Sc3Co2Ga [P4/mmm], Mn substituting for Co, 1 in 8 / MACE-MPA-0 (machine-learned potential) / substitution energy 0.90 eV
tetragonal ordered Sc₃In₀.₅Ga₀.₅ [#123], point defect Li_Ga, on 1 of 4 sublattice sites / DFT (r2SCAN) / substitution energy 2.25 eV
rhombohedral Sn₂Rh₃Sc₂ [#160], point defect Bi_Sn (11-fold site), on 1 of 8 sublattice sites / WC (remark: doubtful: it includes the strain energy of another functional's geometry) / substitution energy 0.41 eV
orthorhombic PtHfSi [#62], point defect Zr_Hf, on 1 of 8 sublattice sites / DFT (r2SCAN) / substitution energy -0.23 eV
hexagonal AlHf₃N₂ [#194], point defect Ge_Al, on 1 of 8 sublattice sites / DFT (r2SCAN) / substitution energy -0.20 eV
rhombohedral GaY₈P₃Se₄ [#166], point defect Cl_Se (site 2 of 2), on 1 of 8 sublattice sites / r2SCAN+D3(BJ)-ATM (remark: doubtful: it includes the strain energy of another functional's geometry) / substitution energy 0.76 eV
tetragonal calcium nickel nitride [#131], point defect Mg_Ni, on 1 of 8 sublattice sites / PET-OMat-S (machine-learned potential) / substitution energy 0.71 eV
hexagonal ZrSc₂S₃ [#194], point defect Hf_Zr, on 1 of 6 sublattice sites / AM05 (remark: doubtful: it includes the strain energy of another functional's geometry) / substitution energy 0.41 eV
triclinic MgNa₃HP₂O₈ [#2], point defect Ge_P, on 1 of 6 sublattice sites / MACE-MPA-0 (machine-learned potential) / substitution energy 4.19 eV
hexagonal germanium dioxide, point defect Mn_Ge, on 1 of 9 sublattice sites / r2SCAN+rVV10 / substitution energy 1.05 eV
Zr3C2Sn [P63/mmc], Mo substituting for Zr (3-fold site), 1 in 18 / MACE-MPA-0 (machine-learned potential) / substitution energy 1.37 eV
monoclinic Sc₅SiS₅ [#12], point defect Hf_Sc (site 1 of 3), on 1 of 20 sublattice sites / DFT-PBEsol / substitution energy 0.58 eV
monoclinic HgCuF₅ [#12], point defect Zn_Cu, on 1 of 4 sublattice sites / r2SCAN+D3(BJ) / substitution energy -1.37 eV
Ga7P6As [Cm], Se substituting for P (site 1 of 6), 1 in 12 / r2SCAN+D4 (remark: doubtful: it includes the strain energy of another functional's geometry) / substitution energy 0.94 eV
orthorhombic CrScMgS₄ [#74], point defect Ti_Sc, on 1 of 4 sublattice sites / DFT (r2SCAN) / substitution energy 1.60 eV
hexagonal Ir₃Zr₅ [#193], point defect Ni_Ir, on 1 of 12 sublattice sites / PET-OMat-S (machine-learned potential) / substitution energy 1.26 eV